{"compound": "Mn3Hg3S4Te2", "space_group": "P3m1, No. 156", "method": "MACE-MPA-0 (machine-learned potential)", "ΔE_f [eV/atom]": -0.27}
{"compound": "YRu2GeC", "space_group": "Cmcm", "method": "DFT-HSE06", "ΔE_f [eV/atom]": -0.62}
{"compound": "ErCr2Ga2", "space_group": "I4/mmm, No. 139", "method": "MACE-MPA-0 (machine-learned potential)", "ΔE_f [eV/atom]": -0.06}
{"compound": "Y6Co4AgAu", "space_group": "I4/mmm, No. 139", "method": "DFT-r2SCAN", "remark": "doubtful", "ΔE_f [eV/atom]": -0.31}
{"compound": "La2NiIn4Ge2", "space_group": "I4/mmm, No. 139", "method": "DFT-r2SCAN", "ΔE_f [eV/atom]": -0.56}
{"compound": "Fe4NiGa2", "space_group": "R-3m", "method": "PET-OMat-S (machine-learned potential)", "ΔE_f [eV/atom]": -0.16}
{"compound": "MnAg8Cu2", "space_group": "C2/m, No. 12", "method": "PET-OMat-S (machine-learned potential)", "ΔE_f [eV/atom]": 0.09}
{"compound": "HgPbSTe", "space_group": "R3m", "method": "DFT-HSE06", "ΔE_f [eV/atom]": -0.21}